crystal, space group, theory, remark, magnetic moment per atom [μ_B/atom]
orthorhombic barium gadolinium gold selenide BaGdAuSe₃, "Cmcm, no. 63", r2SCAN+rVV10, the magnetic order is undecided, 0.00
monoclinic rubidium cobalt chromium chloride RbCoCrCl₆, "Cm, no. 8", r2SCAN+U, -, 0.67
monoclinic titanium vanadium chloride TiVCl₄, "P2/m, no. 10", r2SCAN+U+rVV10, the magnetic order is undecided, 0.17
tetragonal Sr-Cd compound Sr₂Cd, "I4/mmm, no. 139", r²SCAN, -, 0.00
Mn7B8, Cm, PBE, -, 0.59
NbC2, P6/mmm, PBE, -, 0.00
monoclinic Th₂C₂Br, "C2/m, no. 12", r2SCAN+rVV10, -, 0.00
Mn4Ni3Sb4, P-43m, PBE, -, 1.44
cubic Cs₂AgAsI₆, "Fm-3m, no. 225", r²SCAN, -, 0.00
K2AuBi, P-3m1, r2SCAN+rVV10, -, 0.00
monoclinic potassium lutetium bromide K₃LuBr₆, "C2/c, no. 15", r2SCAN+rVV10, -, 0.00
monoclinic iron chromium fluoride Fe₃Cr₂F₁₅, "C2/c, no. 15", r2SCAN+U, -, 0.00
trigonal thallium lutetium molybdenum oxide TlLuMo₂O₈, "P-3m1, no. 164", r²SCAN, -, 0.00
orthorhombic RaSiO₂S, "P2₁2₁2₁, no. 19", r2SCAN+rVV10, -, 0.00
KLi3Zr2Br12, C2, r²SCAN, -, 0.00
tetragonal LiOsO₂F₂, "I4₁md, no. 109", r²SCAN, -, 0.00
tetragonal zinc iron oxide ZnFe₂O₄, "I-42d, no. 122", r2SCAN+U, -, 0.00
triclinic Hf₃TaON₅, "P1, no. 1", HSE06, -, 0.00
orthorhombic lithium lanthanum germanide Li₄La₃Ge₄, "Immm, no. 71", r2SCAN+rVV10, -, 0.00
rhombohedral Co₂Se₃S₁₅, "R3, no. 146", PBE, -, 0.00
Mn6PtGe, I422, r²SCAN, -, 0.00
monoclinic Rb₂MoSCl₄, "C2/m, no. 12", r2SCAN+U+rVV10, the magnetic order is undecided, 0.00
BaBi2O4, P21/m, r²SCAN, -, 0.00
NaCaC2N, Cm, r²SCAN, -, 0.00